Simulation summary

At the r2SCAN+rVV10 level, ZrS<sub>2</sub>IBr in P-1 shows a Zr 4d orbital occupancy per atom of 2.7, a S 3p orbital occupancy per atom of 4.2, a centre of gravity of the occupied S 3p states with respect to the top of the valence band of -3.22 eV, an I 5p orbital occupancy per atom of 5.3, a centre of gravity of the occupied I 5p states with respect to the top of the valence band of -1.75 eV and a Br 4p orbital occupancy per atom of 5.3.

At the r2SCAN level, Co3Ga4 in R-3m shows a Co 3d orbital occupancy per atom of 8.0, a centre of gravity of the occupied Co 3d states with respect to the Fermi energy of -1.64 eV, a Ga 4s orbital occupancy per atom of 1.1, a centre of gravity of the occupied Ga 4s states with respect to the Fermi energy of -7.18 eV, a Ga 4p orbital occupancy per atom of 2.2 and a centre of gravity of the occupied Ga 4p states with respect to the Fermi energy of -4.15 eV.

According to r2SCAN, Ba<sub>3</sub>Rh<sub>2</sub>In<sub>4</sub> in C2/m has an In 5p orbital occupancy per atom of 2.4 and a centre of gravity of the occupied In 5p states with respect to the Fermi energy of -1.76 eV.

According to r2SCAN+rVV10, Rb<sub>2</sub>InAcCl<sub>6</sub> in P2<sub>1</sub>/c has a Rb 4p orbital occupancy per atom of 6.0, a centre of gravity of the occupied Rb 4p states with respect to the top of the valence band of -9.88 eV, an In 5s orbital occupancy per atom of 1.9, a centre of gravity of the occupied In 5s states with respect to the top of the valence band of -1.85 eV, an In 5p orbital occupancy per atom of 0.8 and an Ac 6d orbital occupancy per atom of 1.6.

At the r2SCAN level, La2ScPd2 in P4/mbm shows a Pd 4d orbital occupancy per atom of 9.2 and a centre of gravity of the occupied Pd 4d states with respect to the Fermi energy of -3.50 eV.

At the r2SCAN level, LaCoCuGe2 in I-4m2 shows a La 5d orbital occupancy per atom of 2.3, a centre of gravity of the occupied La 5d states with respect to the Fermi energy of -2.67 eV, a La 4f orbital occupancy per atom of 0.2, a centre of gravity of the occupied La 4f states with respect to the Fermi energy of -1.93 eV, a Co 3d orbital occupancy per atom of 7.7 and a centre of gravity of the occupied Co 3d states with respect to the Fermi energy of -2.49 eV.

At the r2SCAN+rVV10 level, ordered Rb<sub>0.5</sub>Na<sub>0.5</sub>MgBr<sub>3</sub> in C2/c shows a Rb 4p orbital occupancy per atom of 6.0, a centre of gravity of the occupied Rb 4p states with respect to the top of the valence band of -9.02 eV, a Br 4p orbital occupancy per atom of 5.8 and a centre of gravity of the occupied Br 4p states with respect to the top of the valence band of -1.35 eV.

According to r2SCAN, Sc<sub>4</sub>CoNi<sub>2</sub>Rh in R-3m has a Rh 4d orbital occupancy per atom of 8.4 and a centre of gravity of the occupied Rh 4d states with respect to the Fermi energy of -2.99 eV.